K₂MnSi₄O₁₀ in P1̄, #2 by r²SCAN+U shifted to the HSE06 gap → long-wavelength index of refraction 1.55, ε∞ 2.40, n at 589 nm 1.56, birefringence in the long-wavelength limit 0.009, birefringence Δn at 589 nm 0.009, νd 67
NaPuBr4 in C2/m by HSE → computed minimum direct band gap 3.43 eV
KPu(SO₄)₂ in P1̄, #2 by r²SCAN → electron DOS mass mde 15 m_0, effective density of states for electrons at T = 300 K 1.4e+21 per cm³, spacing of the two lowest conduction bands in the spin channel of the CBM 0.00 eV, separation between Ec↑ and Ec↓ 1.63 eV, valence-band density-of-states effective mass 25 m_0, NV (300 K) 3.1e+21 per cm³
InTeSe in P2₁/c, #14 by r²SCAN+rVV10 → bulk modulus divided by modulus of rigidity 1.52, longitudinal wave velocity 2.58 km/s, shear sound velocity 1.52 km/s, average acoustic velocity 1.69 km/s, Debye temperature TD 161 K, minimum phonon thermal conductivity 0.32 W/(m·K)